{"compound": "Pb6SSe5", "space_group": "Cm", "method": "PBE", "electron band mass [m_e]": 0.24}
{"compound": "Li2TaNbO6", "space_group": "C2", "system": "-4.5% biaxial strain in the (001) plane", "method": "PBE", "electron band mass [m_e]": 1.22}
{"compound": "scandium yttrium aluminum nitride (Sc4YAlN6)", "space_group": "#12", "method": "PBE", "remark": "doubtful: the gap is so narrow that the bands may be inverted", "electron band mass [m_e]": 0.26}
{"compound": "SnSiGe2O8", "space_group": "P-1", "system": "+1% biaxial strain in the (001) plane, other dimensions held", "method": "PBEsol", "electron band mass [m_e]": 0.20}
{"compound": "magnesium hafnium lead oxide (Mg2HfPbO6)", "space_group": "#38", "method": "PBEsol", "electron band mass [m_e]": 0.41}
{"compound": "InGaS3", "space_group": "R32", "method": "PBE", "electron band mass [m_e]": 0.08}
{"compound": "gallium aluminum antimonide (Ga2Al3Sb5)", "space_group": "#44", "system": "ε_biax = -0.75% in the (100) plane", "method": "rSCAN", "electron band mass [m_e]": 0.17}
{"compound": "Au2In2SSe3", "space_group": "#5", "method": "PW91", "electron band mass [m_e]": 0.27}
{"compound": "ZB GaAs", "system": "shear strain of +1.5% between the [110] and [001] directions", "method": "PBE+D3", "remark": "doubtful: the gap is so narrow that the bands may be inverted", "electron band mass [m_e]": 0.02, "lab value": "unstrained GaAs (F-43m): electron mass = 0.067 m_e (bulk)"}
{"compound": "Cu3NbSe3S", "space_group": "#160", "system": "ε_biax = +1% in the (11-20) plane", "method": "PBE", "remark": "doubtful", "electron band mass [m_e]": 1.14}
{"compound": "Ga6Al2P7As", "space_group": "P3m1", "system": "+0.75% biaxial strain in the (0001) plane", "method": "r2SCAN", "electron band mass [m_e]": 0.20}
{"compound": "NiMgTi2O6", "space_group": "R3", "method": "PBEsol", "remark": "doubtful", "electron band mass [m_e]": 3.29}
{"compound": "W3MoS3Se5", "space_group": "P3m1", "system": "-2.4% biaxial strain in the (0001) plane", "method": "GFN1-xTB (tight binding)", "electron band mass [m_e]": 0.82}
{"compound": "lead hafnium zirconium oxide (Pb3HfZr2O9)", "space_group": "#156", "system": "ε_biax = -1.5% in the (0001) plane", "method": "LAK", "electron band mass [m_e]": 0.37}
{"compound": "alpha-Li3N", "method": "PBEsol", "remark": "doubtful", "electron band mass [m_e]": 0.31}
{"compound": "scandium niobium oxide (ScNbO4)", "space_group": "#115", "method": "SCAN", "remark": "doubtful", "electron band mass [m_e]": 0.67}
{"compound": "Li8GeO6", "space_group": "#148", "system": "+1.6% (0001) biaxial strain, out-of-plane dimension fixed", "method": "PBEsol", "electron band mass [m_e]": 0.63}
{"compound": "hafnium tungsten oxide (HfWO5)", "space_group": "#31", "system": "ε_biax = +1% in the (010) plane", "method": "PBE", "electron band mass [m_e]": 0.73}
{"compound": "Al2AsSb", "space_group": "#160", "system": "ε_biax = -1.6% in the (0001) plane", "method": "PBE+D3", "electron band mass [m_e]": 0.09}
{"compound": "MgCdHF3", "space_group": "Cmcm", "method": "PBEsol", "electron band mass [m_e]": 1.03}
{"compound": "magnesium tin sulfide (MgSnS2)", "space_group": "#129", "method": "r2SCAN+rVV10", "electron band mass [m_e]": 0.59}
{"compound": "H2ZrTeO6", "space_group": "#148", "system": "external pressure of 8 GPa", "method": "GLLB-SC", "electron band mass [m_e]": 1.10}
{"compound": "In4Se3S", "space_group": "R3m", "system": "-0.8% biaxial strain in the (0001) plane", "method": "PBE+D3(BJ)", "electron band mass [m_e]": 0.07}
{"compound": "gallium aluminum antimonide (GaAlSb2)", "space_group": "#6", "system": "uniaxial [010] strain of +1.6%", "method": "PBEsol", "remark": "doubtful: the gap is so narrow that the bands may be inverted", "electron band mass [m_e]": 0.03}
{"compound": "indium gallium sulfide (InGaS2)", "space_group": "#187", "method": "LDA", "electron band mass [m_e]": 0.15}
{"compound": "indium gallium aluminum phosphide (InGa2Al3P6)", "space_group": "#6", "system": "ε_biax = +1% in the (010) plane", "method": "PBE", "remark": "doubtful", "electron band mass [m_e]": 0.40}
{"compound": "barium zirconium lead oxide (Ba2ZrPbO6)", "space_group": "#225", "method": "PBEsol", "electron band mass [m_e]": 0.37}
{"compound": "molybdenum sulfide (MoS2)", "system": "isolated sheet, uniaxial ε = +1% along the shortest lattice translation", "method": "PBEsol", "electron band mass [m_e]": 0.44}
{"compound": "CaHgAsI", "space_group": "Pmm2", "method": "PBEsol", "electron band mass [m_e]": 0.27}
{"compound": "copper niobium oxide (CuNbO3)", "space_group": "#167", "method": "PBEsol", "electron band mass [m_e]": 0.51}
{"compound": "MoPO5", "space_group": "#85", "method": "vdW-DF-cx", "remark": "doubtful", "electron band mass [m_e]": 1.26}
{"compound": "indium chloride (In5Cl9)", "space_group": "#167", "system": "external pressure of 6 GPa", "method": "revTPSS", "electron band mass [m_e]": 0.46}